First-principles data

Calculations on a nearest-neighbor Y_Al–C_N pair in AlN (aluminum nitride) (charge 0, spin 1/2, about C3v symmetry, nucleus: Al with 4 N at 1.88 to 1.89 Å, 4.19 Å from the atom with the most spin, mean of 6 alike) with HSE06 (remark: the isotropic part lacks core polarization) yield an aluminum-27 A-tensor principal value closest to zero of 0.04 MHz, an intermediate-magnitude principal value of the ²⁷Al hyperfine tensor of 0.42 MHz and a ²⁷Al principal hyperfine constant Aii (largest in magnitude) of 1.71 MHz. Calculations on Hf on Al's site next to Si on Al's site in alpha-Al2O3 in R-3c (charge +1, spin 1/2, about C3 symmetry, nucleus: Al with 6 O at 1.80 to 2.10 Å, 2.94 Å from the atom with the most spin, mean of 3 alike) with HSE06 (remark: this charge is never the stable one; the isotropic part lacks core polarization) yield an aluminum-27 A-tensor principal value closest to zero of -1.87 MHz, an intermediate-magnitude principal value of the ²⁷Al hyperfine tensor of -3.38 MHz and a ²⁷Al principal hyperfine constant Aii (largest in magnitude) of -3.81 MHz.